Crystal	Space group	System	Method	Remark	Gallium-69 hyperfine parameter along the principal axis of weakest coupling [MHz]	Intermediate-magnitude principal value of the ⁶⁹Ga hyperfine tensor [MHz]	Principal value of A(⁶⁹Ga) with the greatest magnitude [MHz]
wurtzite GaN	-	Re_Ga defect, charge +2, spin 1, about C3v symmetry, nucleus: Ga with 4 N at 1.92 to 2.04 Å, 3.21 Å from the atom with the most spin, mean of 3 alike	HSE06	the isotropic part lacks core polarization	40.0	40.3	50.9
β-Ga2O3	-	Zn_Ga–Si_Ga, charge +1, spin 1/2, on the Ga site with 4 O at a mean 1.84 Å and the Ga site with 4 O at a mean 1.84 Å, about C1 symmetry, nucleus: Ga with 4 O at 1.82 to 1.87 Å, 3.26 Å from the atom with the most spin	HSE06	the isotropic part lacks core polarization	-26.1	-27.3	-28.0
zinc-blende GaP	F-43m	V_P–Mg_Ga, charge +1, spin 1/2, about C3v symmetry, nucleus: Ga with 4 P at 2.36 to 2.39 Å, 3.67 Å from the atom with the most spin, mean of 3 alike	HSE06	this charge is never the stable one; the isotropic part lacks core polarization	11.2	11.6	16.1